First-principles data

We ran PET-OMat-S (machine-learned potential) on TaNb3S8 (space group Imm2) (remark: doubtful: it includes the strain energy of another functional's geometry) and found that its formation energy referenced to the P63/mmc phases of TaS2 and NbS2 is -0.891 meV atom⁻¹.

We ran optB88-vdW on the (11-20) KScSe2 surface (space group R3m) (d_slab = 17.7 Å) and found that its theoretical smallest direct gap is 1.490 eV.

When In substituting for Si in Co2AlSi2 (space group P-3m1) (1 in 18) is calculated with LDA, the D(E) averaged from about 0.4 eV below to about 0.4 eV above EF is 0.374 states/eV per atom.

When Ag2PO4 (space group Fddd) is calculated with GGA-PBEsol (remark: without LO-TO splitting), the highest phonon wavenumber at q = 0 (without LO–TO splitting) is 970 cm⁻¹.

When the point defect Ga_Zn in Y2ZnO4 (space group C2/m) (1 of 4 replaced) is calculated with r2SCAN+D3(BJ), the M_tot per cell is 1 μ_B and the largest single-site spin moment (m_max) is 0.076 μ_B.

When Rb2AuCuTe2 (space group C2/m) is calculated with HSE, the theoretical smallest direct gap is 2.356 eV.

When a neutral Tl vacancy in TlHSnF6 (space group P1) (36-atom cell, from the pure elements) is calculated with r²SCAN (remark: doubtful: it includes the strain energy of another functional's geometry), the E_f is 4.1 eV.

When the (100) La6AgGa surface (space group I4/mmm) (d_slab = 5.3 Å) is calculated with HSEsol (remark: doubtful: it includes the strain energy of another functional's geometry), the surface formation energy is 0.8 J/m2.

We ran HSE06+D3(BJ) on NbWMoSe6 (space group Cm) (remark: doubtful: it includes the strain energy of another functional's geometry) and found that its enthalpy of formation is -0.8 eV atom⁻¹.

We ran HSE on the point defect Vac_Pt^{×} (site 1 of 4) in YZr2Pt9 (space group P4/mmm) (vs. pure elements, 24 atoms/cell) (remark: doubtful: it includes the strain energy of another functional's geometry) and found that its E_f is 2.2 eV.

When the point defect Hg_In in hexagonal InGaO3 (space group P6_3/mmc) (1 of 8 replaced) is calculated with LDA, the M_tot per cell is 1.001 μ_B and the largest single-site spin moment (m_max) is 0.191 μ_B.

We ran r²SCAN on a neutral Si vacancy in SrAlSiN3 (space group P21) (48-atom cell, from the pure elements) and found that its E_f is 11.0 eV.